Calculated properties

- Mg2ZnN2 in I4/mmm, Al on Zn's site: r2SCAN with HSE06 band edges N_unpaired (q = +1) 0.00, N_unpaired (q = 0) 1
- delafossite LaCuO2 in R-3m, interstitial H: r2SCAN with HSE06 band edges (remark: further charges may be stable) N_unpaired (q = +1) 0.00, N_unpaired (q = 0) 1, N_unpaired (q = -1) 0.00